DFT results

1. orthorhombic Sr4AuZn3 [#25], biaxially strained by -3% in the (001) plane, cell otherwise fixed: DFT-HSE06 mean density of states in a window of roughly ±0.2 eV centred on E_F 0.668 states/eV per atom, average of the two in-plane principal stresses (tension taken as positive) -2.157 GPa